Computed values

1. hydroxyl-covered wurtzite ZnO(0001) (bridging OH coverage 5.6 nm⁻²), reaction C4H9S* → C4H8 + SH* at a full inhibitor layer of butanethiol (bound by BuSH + OH* → C4H9S* + H2O; 5.5 per nm²), lateral cell area: 1.44 nm²: transition-state theory on r²SCAN+rVV10 (remark: this method missed its lab check on layers' densities and losses; the polar slab has an unscreened field) Arrhenius parameter Ea for the forward rate constant at 250 °C 2.66 eV, log₁₀(Af/s⁻¹) at 250 °C 14.1, log10[k₊ (s⁻¹)] for the forward reaction at 250 °C -11.6, log kb (base 10, backward reaction, s⁻¹) at 250 °C -5.3, Arrhenius activation energy for desorption of the gaseous product at 250 °C 0.31 eV, log10 of the attempt frequency for desorption of the volatile product in s⁻¹ at 250 °C 15.9
2. bare Ru(0001), reaction C8H17S* → C8H17* + S* at a full inhibitor layer of 1-octanethiol (bound by OctSH → C8H17S* + ½ H2; 5.7 per nm²), 1.57 nm² cell: transition-state theory on optB88-vdW//r²SCAN+rVV10 (remark: r2SCAN+rVV10 missed its lab check on layers' densities and losses; with estimated vibrations) Arrhenius parameter Ea for the forward rate constant at 250 °C 0.66 eV, log10[k₊ (s⁻¹)] for the forward reaction at 250 °C 6.9, log10 of the forward rate per site in s⁻¹ at 250 °C, ignoring the reverse reaction 6.9
3. amorphous WO3 with 4.1 OH per nm² (a model of tungsten's native oxide), reaction C4H10O3P* + H* → BuPO3H2 at a full inhibitor layer of butylphosphonic acid (bound by BuPO3H2 + OH* → PC4H10O3* + H2O; 1.4 per nm²), 1.46 nm² cell: transition-state theory on r²SCAN+rVV10 (remark: this method missed its lab check on layers' densities and losses; one patch of a glass that a learned potential made; the reference surface relaxed to a lower form) Arrhenius parameter Ea for the forward rate constant at 250 °C 0.08 eV, log₁₀(Af/s⁻¹) at 250 °C 12.9, log10[k₊ (s⁻¹)] for the forward reaction at 250 °C 12.2, Arrhenius activation energy for desorption of the gaseous product at 250 °C 2.41 eV, log10 of the attempt frequency for desorption of the volatile product in s⁻¹ at 250 °C 21.1, log10 of the desorption rate constant of the gaseous product in s⁻¹ at 250 °C -2.1
4. a-HfO2 (6.7 OH/nm²), reaction C7H8N* + H* → toluidine at a full inhibitor layer of p-toluidine (bound by toluidine + OH* → C7H8N* + H2O; 4.2 per nm²), lateral cell area: 1.19 nm²: transition-state theory on optB88-vdW//r²SCAN+rVV10 (remark: r2SCAN+rVV10 missed its lab check on layers' densities and losses; one patch of a glass that a learned potential made) Arrhenius parameter Ea for the forward rate constant at 250 °C 0.54 eV, log10[k₊ (s⁻¹)] for the forward reaction at 250 °C 7.8, log kb (base 10, backward reaction, s⁻¹) at 250 °C 10.7, Arrhenius activation energy for desorption of the gaseous product at 250 °C 1.20 eV, log10 of the desorption rate constant of the gaseous product in s⁻¹ at 250 °C 7.4
5. pristine (100) surface of TiN, reaction C4H10N* → C4H9N + H* at a full inhibitor layer of butylamine (bound by BuNH2 → C4H10N* + ½ H2; 5.6 per nm²), lateral cell area: 1.78 nm²: transition-state theory on r²SCAN+rVV10 (remark: this method missed its lab check on layers' densities and losses) Arrhenius parameter Ea for the forward rate constant at 250 °C 1.09 eV, log₁₀(Af/s⁻¹) at 250 °C 12.6, log10[k₊ (s⁻¹)] for the forward reaction at 250 °C 2.1, log kb (base 10, backward reaction, s⁻¹) at 250 °C 12.3, Arrhenius activation energy for desorption of the gaseous product at 250 °C 1.22 eV, log10 of the attempt frequency for desorption of the volatile product in s⁻¹ at 250 °C 18.4
6. bare (0001) face of cobalt, reaction C2H5O* → C2H4O + H* at a full inhibitor layer of ethanol (bound by EtOH → C2H5O* + ½ H2; 5.4 per nm²), lateral cell area: 1.47 nm²: transition-state theory on optB88-vdW//r²SCAN+rVV10 (remark: r2SCAN+rVV10 missed its lab check on layers' densities and losses) Arrhenius parameter Ea for the forward rate constant at 250 °C 0.93 eV, log10[k₊ (s⁻¹)] for the forward reaction at 250 °C 4.2, log kb (base 10, backward reaction, s⁻¹) at 250 °C 10.9
7. a-SiO2 (4.1 OH/nm²), reaction C7H5O2* + H* → PhCOOH at a full inhibitor layer of benzoic acid (bound by PhCOOH + OH* → C7H5O2* + H2O; 3.4 per nm²), lateral cell area: 1.45 nm²: transition-state theory on rev-vdW-DF2//r²SCAN+rVV10 (remark: r2SCAN+rVV10 missed its lab check on layers' densities and losses; an unconfirmed saddle; one patch of a glass that a learned potential made; the slab has a lower form; with estimated vibrations) Arrhenius parameter Ea for the forward rate constant at 250 °C 0.79 eV, log10[k₊ (s⁻¹)] for the forward reaction at 250 °C 5.8, log kb (base 10, backward reaction, s⁻¹) at 250 °C 11.7
8. bare (110) face of tungsten, reaction C2H5S2* → C2H5S* + S* at a full inhibitor layer of 1,2-ethanedithiol (bound by ethanedithiol → C2H5S2* + ½ H2; 3.4 per nm²), lateral cell area: 1.48 nm²: transition-state theory on r²SCAN+rVV10 (remark: this method missed its lab check on layers' densities and losses; with estimated vibrations) Arrhenius parameter Ea for the forward rate constant at 250 °C 0.19 eV, log₁₀(Af/s⁻¹) at 250 °C 13.1, log10[k₊ (s⁻¹)] for the forward reaction at 250 °C 11.3, log10 of the forward rate per site in s⁻¹ at 250 °C, ignoring the reverse reaction 11.3
9. wurtzite CoO(0001) with 5.7 bridging OH per nm² (a model of cobalt's native oxide), reaction C2H5O* → C2H4O + H* at a full inhibitor layer of ethanol (bound by EtOH + OH* → C2H5O* + H2O; 5.7 per nm²), 1.40 nm² cell: transition-state theory on r²SCAN+rVV10 (remark: this method missed its lab check on layers' densities and losses; an unconfirmed saddle; the saddle may be that of another motion; with estimated vibrations) Arrhenius parameter Ea for the forward rate constant at 250 °C 1.30 eV, log₁₀(Af/s⁻¹) at 250 °C 13.5, log10[k₊ (s⁻¹)] for the forward reaction at 250 °C 1.0, log kb (base 10, backward reaction, s⁻¹) at 250 °C 10.8
10. bare (111) face of iridium, reaction SiC5H14N* → SiC4H12N* + CH* + H* at a full inhibitor layer of (dimethylamino)trimethylsilane (bound by SiMe3(NMe2) → SiC5H14N* + ½ H2; 1.9 per nm²), lateral cell area: 1.59 nm²: transition-state theory on r²SCAN+rVV10 (remark: this method missed its lab check on layers' densities and losses; with estimated vibrations) Arrhenius parameter Ea for the forward rate constant at 250 °C 0.40 eV, log₁₀(Af/s⁻¹) at 250 °C 13.0, log10[k₊ (s⁻¹)] for the forward reaction at 250 °C 9.2, log10 of the forward rate per site in s⁻¹ at 250 °C, ignoring the reverse reaction 9.2
11. amorphous Si3N4 with surface densities of 4.3 NH2 and 4.3 NH per nm², reaction C8H18O3P* + H* → C8H18 + HO3P* at a full inhibitor layer of octylphosphonic acid (bound by OctPO3H2 + NH2* → PC8H18O3* + NH3; 4.3 per nm²), lateral cell area: 1.16 nm²: transition-state theory on ωB97M-V//r²SCAN+rVV10 (remark: r2SCAN+rVV10 missed its lab check on layers' densities and losses; its edge-sharing tetrahedra may be unusually reactive; one patch of a glass that a learned potential made; the slab has a lower form) Arrhenius parameter Ea for the forward rate constant at 250 °C 2.88 eV, log10[k₊ (s⁻¹)] for the forward reaction at 250 °C -14.1
12. bare Mo(110), reaction C12H28NSi* → CH2* + C11H26NSi* at a full inhibitor layer of (dimethylamino)dimethyl(octyl)silane (bound by SiMe2(nOct)(NMe2) → SiC12H28N* + ½ H2; 2.6 per nm²), 1.54 nm² cell: transition-state theory on rev-vdW-DF2//r²SCAN+rVV10 (remark: r2SCAN+rVV10 missed its lab check on layers' densities and losses; an unconfirmed saddle; with estimated vibrations) Arrhenius parameter Ea for the forward rate constant at 250 °C 0.86 eV, log10[k₊ (s⁻¹)] for the forward reaction at 250 °C 5.2, log10 of the forward rate per site in s⁻¹ at 250 °C, ignoring the reverse reaction 5.2
13. bare TiC(100), reaction C4H9S* → C4H8 + SH* at a full inhibitor layer of butanethiol (bound by BuSH → C4H9S* + H*; 2.5 per nm²), 1.21 nm² cell: transition-state theory on r²SCAN+rVV10 (remark: this method missed its lab check on layers' densities and losses) Arrhenius parameter Ea for the forward rate constant at 250 °C 1.35 eV, log₁₀(Af/s⁻¹) at 250 °C 14.5, log10[k₊ (s⁻¹)] for the forward reaction at 250 °C 1.5, log10 of the attempt frequency for desorption of the volatile product in s⁻¹ at 250 °C 15.7